DFT results

When RbNaMgO2 in C2/c is calculated with r2SCAN, the volume is 15.8 Å³/atom.
When Ta2Ce3N6 in I4/mmm is calculated with r2SCAN, the density is 8.99 g/cm³, the energy above competing phases is -41 meV/atom, the cohesive energy is 6.76 eV/atom and the states at Fermi level is 0.50 per eV per atom.
When CoTiP in P-62m is calculated with r2SCAN, the volume is 12.1 Å³/atom.
When Pt2YGe2 in P4/nmm is calculated with r2SCAN, the magnetic moment is 0.00 μB/atom.